First-principles data

formula  symmetry  case  functional  result
orthorhombic Y$_{4}$GaSn$_{3}$  Pmm2  119Sn Mössbauer spectrum  r2SCAN  site-averaged isomer shift δ$_{IS}$ (CaSnO$_{3}$ or SnO$_{2}$ reference) 1.85 mm/s
cubic La$_{4}$Pd$_{12}$Au  Im$\bar{3}$m  -  r2SCAN  nearest-neighbour bond length d(Pd–Au) 2.64 Å; minimum Pd–Pd interatomic distance 2.75 Å; nearest-neighbour bond length d(La–Pd) 3.06 Å
antiperovskite SrPt$_{3}$P  -  -  r2SCAN  number of 5d electrons per platinum atom in filled states 9.0; Pt 5d-band center vs. E$_{F}$ (occupied states) -3.37 eV; number of 3p electrons per phosphorus atom in filled states 3.7; P 3p-band center vs. E$_{F}$ (occupied states) -5.29 eV
LaO2  P-1  -  r²SCAN shifted to the HSE06 gap  calculated absorption onset relative to the band gap 0.21 eV; E$_{onset}$ (direct absorption, α = 10/μm) 2.75 eV; coefficient of direct absorption for 589 nm light 0.00 per μm; ideal solar cell efficiency for a 0.5 μm thick absorber with direct absorption only 11.5 %
orthorhombic Y$_{3}$Rh$_{4}$Ge$_{4}$  Immm  -  r2SCAN  product of resistivity and electron mean free path along the least favourable axis 37.0 ×10⁻¹⁶ Ω m²
Sc8As3PS3  R-3m  -  r2SCAN  shear modulus μ 59.5 GPa; E-modulus 146 GPa; Poisson's ratio 0.22; volumetric mass density 3.94 g/cm3; hydrostatic bulk modulus 87.6 GPa; universal anisotropy index (5G_V/G$_{R}$ + K$_{V}$/K$_{R}$ − 6) 0.35
tetragonal Sr$_{2}$Ag$_{3}$ZnGe$_{4}$  P$\bar{4}$m2  -  r2SCAN  imaginary part of the interband dielectric function at 0.5 eV 93; imaginary part of the interband dielectric function at 0.75 eV 37; imaginary part of the interband dielectric function at 1 eV 27; imaginary part of the interband dielectric function at 1.25 eV 17; imaginary part of the interband dielectric function at 1.5 eV 11; imaginary part of the interband dielectric function at 2 eV 5.5
monoclinic AgIn$_{5}$Te$_{8}$  C2  -  r²SCAN+rVV10 shifted to the HSE06 gap  long-wavelength index of refraction 3.02; ε$_{∞}$ 9.14; refractive index at a wavelength of 589 nm 3.72; long-wavelength Δn 0.047; birefringence Δn at 589 nm 0.088; E$_{onset}$ (direct absorption, α = 1/μm) 1.53 eV